Al_5 cluster on 1L-WSe2 (energetically best arrangement flat on the substrate) was studied in r²SCAN+rVV10, where its shortest Al-Al distance in the cluster equals 2.58 Å, its shortest interatomic distance to Se in the surface equals 2.56 Å, its total Bader charge of the cluster equals 0.96 e, its net Hirshfeld spin moment of the cluster equals 0.5 μ_B and its cluster–support adhesion energy, E_adh (gas-phase cluster fixed in the adsorbed geometry as reference, positive for binding) equals 1.33 eV. Within r²SCAN+rVV10, Al_2 cluster on the clean NiAl(110) surface (energetically best arrangement flat on the substrate) is found to have a shortest Al-Al distance in the cluster of 2.62 Å, a shortest interatomic distance to Ni in the surface of 2.38 Å, a total Bader charge of the cluster of 1.54 e, a net Hirshfeld spin moment of the cluster of 0.0 μ_B and a cluster–support adhesion energy, E_adh (gas-phase cluster fixed in the adsorbed geometry as reference, positive for binding) of 5.66 eV. Within r²SCAN+rVV10, Al_5 on low-temperature (α) cristobalite SiO2(101), 4.9 F·nm⁻² (energetically best arrangement flat on the substrate) (remark: the flat form isn't level) is found to have a shortest Al-Al distance in the cluster of 2.48 Å, a shortest interatomic distance to F in the surface of 3.23 Å, a net Hirshfeld spin moment of the cluster of 0.9 μ_B and a cluster–support adhesion energy, E_adh (gas-phase cluster fixed in the adsorbed geometry as reference, positive for binding) of 0.40 eV. Al_6 cluster on Si(111):H with each top-layer Si atom bonded to one H (energetically best arrangement flat on the substrate) was studied in r²SCAN+rVV10 (remark: a lower flat form between the capping groups may have been missed; the flat form may be barely stable, or a saddle), where its shortest Al-Al distance in the cluster equals 2.56 Å, its shortest interatomic distance to H in the surface equals 2.20 Å, its total Bader charge of the cluster equals 0.28 e, its net Hirshfeld spin moment of the cluster equals 0.0 μ_B and its cluster–support adhesion energy, E_adh (gas-phase cluster fixed in the adsorbed geometry as reference, positive for binding) equals 0.70 eV. Within r²SCAN+rVV10, a 5-atom Al cluster on Ir(111) (lowest flat-lying form) is found to have a shortest Al-Al distance in the cluster of 2.75 Å, a shortest interatomic distance to Ir in the surface of 2.45 Å, a total Bader charge of the cluster of 6.74 e, a net Hirshfeld spin moment of the cluster of 0.0 μ_B and a cluster–support adhesion energy, E_adh (gas-phase cluster fixed in the adsorbed geometry as reference, positive for binding) of 16.00 eV. a 3-atom Al cluster on bare TiN(100) (lowest flat-lying form) was studied in r²SCAN+rVV10, where its shortest Al-Al distance in the cluster equals 2.80 Å, its shortest interatomic distance to N in the surface equals 1.94 Å, its total Bader charge of the cluster equals 1.09 e, its net Hirshfeld spin moment of the cluster equals 0.0 μ_B and its cluster–support adhesion energy, E_adh (gas-phase cluster fixed in the adsorbed geometry as reference, positive for binding) equals 6.39 eV. a 5-atom Al cluster on bare WC(0001), ending in W (lowest flat-lying form) was studied in r²SCAN+rVV10, where its shortest Al-Al distance in the cluster equals 2.62 Å, its shortest interatomic distance to W in the surface equals 2.64 Å, its total Bader charge of the cluster equals 1.93 e, its net Hirshfeld spin moment of the cluster equals 0.0 μ_B and its cluster–support adhesion energy, E_adh (gas-phase cluster fixed in the adsorbed geometry as reference, positive for binding) equals 12.90 eV. Within r²SCAN+rVV10, Al_4 cluster on the clean GaN(10-10) surface (energetically best arrangement flat on the substrate) (remark: the program warned about an electronic state) is found to have a shortest Al-Al distance in the cluster of 2.74 Å, a shortest interatomic distance to N in the surface of 1.92 Å, a total Bader charge of the cluster of 3.54 e, a net Hirshfeld spin moment of the cluster of 0.0 μ_B and a cluster–support adhesion energy, E_adh (gas-phase cluster fixed in the adsorbed geometry as reference, positive for binding) of 9.99 eV. a 6-atom Al cluster on bare cubic TaN(100), distorted (lowest flat-lying form) was studied in PBEsol (remark: a soft, vacancy-free slab, unlike the real crystal), where its shortest Al-Al distance in the cluster equals 2.85 Å, its shortest interatomic distance to N in the surface equals 1.97 Å, its total Bader charge of the cluster equals 3.05 e, its net Hirshfeld spin moment of the cluster equals 0.0 μ_B and its cluster–support adhesion energy, E_adh (gas-phase cluster fixed in the adsorbed geometry as reference, positive for binding) equals 12.45 eV.